Computed values

Task: estimate the PBEsol on HSE06 geometries result for an O monovacancy in zinc(II) oxide (charge +1, spin 1/2, about C3v symmetry, nucleus: Zn with 4 O at 1.96 to 2.01 Å, 5.26 Å from the atom with the most spin, mean of 3 alike) (remark: this charge is never the stable one; the isotropic part lacks core polarization).
Answer: a$_{iso}$(⁶⁷Zn) 3.14 MHz and axial component (A∥ − A$_{iso}$)/2 of the ⁶⁷Zn hyperfine tensor 0.33 MHz